K2SmPuTe4 (P2/m)
functional: r2SCAN+rVV10
mean electron mass: 11.00 electron masses

trigonal TlBaUBr₆ (P3̄1c)
functional: r2SCAN+U
mean electron mass: 2.80 electron masses

tetragonal AgPdIrF₆ (P4₂nm)
functional: r²SCAN
mean electron mass: 20.00 electron masses

orthorhombic Ba₃HfF₁₀ (Cmcm)
functional: r²SCAN
mean electron mass: 6.80 electron masses

triclinic Ti₂O(PO₄)₂·2H₂O (P1̄)
functional: r²SCAN
mean electron mass: 10.00 electron masses

monoclinic CoAsO₄ (C2/m)
functional: r2SCAN+U+rVV10
mean electron mass: 1.30 electron masses

K2NaMnCl6 (I4/m)
functional: r2SCAN+U+rVV10
mean electron mass: 8.40 electron masses

rhombohedral CsBiS₂ (R3̄m)
functional: r2SCAN+rVV10
mean electron mass: 0.28 electron masses